Compound & Space group & System & Functional & Remark & Result \\
\hline
rhombohedral AlIn$_{4}$Sb$_{5}$ & No. 160 & - & DFT (PBEsol) & - & volume 33.5 Å³ per atom \\
monoclinic HfS$_{2}$Se$_{2}$Sn & No. 6 & - & DFT-LDA & - & volume 23.1 Å³ per atom \\
rock-salt NiO & - & (0 0 1)-oriented surface, 4.1 Å film & r2SCAN meta-GGA & not the ground state & net moment 1.00 μB per atom \\
ilmenite-type MnNiO$_{3}$ & - & (0001)-oriented surface, 4.6 Å film & DFT (PBE) & not the ground state & mean distance to the nearest neighbour 1.851 Å; distance between the film's outermost nuclei 2.986 Å; shortest distance between two atoms 1.836 Å \\